free-standing 2H-MoS2 monolayer with C at the S site; rev-vdW-DF2 (remark: a lower bound, as the guest's own compounds aren't counted; not checked against measurements); formation energy for q = 0, Mo-rich, with μ_C set by graphite: 2.40 eV; formation energy for q = 0, S-rich, with μ_C set by graphite: 3.74 eV
free-standing 2H-WSe2 monolayer with Cd at the W site; r2SCAN+rVV10 (remark: not checked against measurements); formation energy of the neutral defect relative to bulk hcp Cd and bulk bcc W: 4.47 eV
In_Ga point defect in suspended monolayer GaS; rev-vdW-DF2 (remark: not checked against measurements); q = 0 formation energy w.r.t. solid In and solid Ga: 0.40 eV
S_ad on free-standing ML 2H-WS2 at 2% tensile biaxial strain; rev-vdW-DF2 (remark: not checked against measurements); neutral formation energy referenced to α-S: 1.16 eV; E^f(q = 0) at the W-rich limit: 2.39 eV; E^f(q = 0) at the S-rich limit: 1.16 eV